DFT results

compound & system & functional & remark & result \\
\hline
glassy Na$_2$Si$_2$O$_5$ & reaction Si-O + HF → Si-F + H-O of one molecule with one Si-O bond, single typical site: bond length 1.61 Å, Si under attack with 4 O neighbors, departing O with 2 Si neighbors and a bond angle of 162° & transition-state theory on r²SCAN+rVV10 & not checked against measurements; a learned potential made the glass; other bonds change too; the search is unsure in glasses with a metal; leaves out any barrier to the bond's final parting; a higher saddle may lie on the way; no tunnelling or back reaction & log10 of the rate per bond in s⁻¹ (in equilibrium with the gas at 1 bar, 400 °C) -1.0; log10 of the rate per bond in s⁻¹ (in equilibrium with the gas at 1 bar, 900 °C) 1.7 \\
glassy La$_2$Si$_2$O$_7$ & reaction Si-O + NH3 → Si-NH2 + H-O of one molecule with one Si-O bond, at a 1.71 Å scissile bond chosen as representative, where the attacked silicon has 4 O ligands and the leaving oxygen binds 2 Si and 1 La at 88° and 127° to the bond & transition-state theory on r²SCAN+rVV10 & not checked against measurements; a learned potential made the glass; other bonds change too; may be several orders of magnitude too high; the search is unsure in glasses with a metal; the highest of 2 saddles; rough, as the saddle's unstable mode wasn't resolved; includes a lasting rearrangement of the glass; a higher saddle may lie on the way; no tunnelling or back reaction & log10 of the rate per bond in s⁻¹ (in equilibrium with the gas at 1 bar, 25 °C) -29.9 \\
glassy La$_2$O$_3$ & reaction La-O + NH3 → La-NH2 + H-O of one molecule with one La-O bond, at one representative 2.46 Å La–O bond, attacked La coordinated by 7 O, leaving O by 4 La at 104°, 106° and 135° to that bond & transition-state theory on r²SCAN+rVV10 & not checked against measurements; a learned potential made the glass; other bonds change too; may be several orders of magnitude too high; the search is unsure in glasses with a metal; the attacked bond doesn't fully break; includes a lasting rearrangement of the glass; no tunnelling or back reaction & log10 of the rate per bond in s⁻¹ (in equilibrium with the gas at 1 bar, 25 °C) -6.1 \\
a-Si:H supercell of composition H$_{12}$Si$_{108}$ (hydrogen atomic fraction 10%) & reaction Si-H + HCl → Si-Cl + H2 of one molecule with one Si-H bond, one 1.49 Å bond taken as representative, with the attacked Si bonded to 2 H and 2 Si and the leaving H bonded to 1 Si & transition-state theory on r²SCAN+rVV10 & not checked against measurements; a learned potential made the glass; some cells of the glass have a lower form; no tunnelling or back reaction & log10 of the rate per bond in s⁻¹ (in equilibrium with the gas at 1 bar, 400 °C) -6.4; log10 of the rate per bond in s⁻¹ (in equilibrium with the gas at 1 bar, 900 °C) -1.1 \\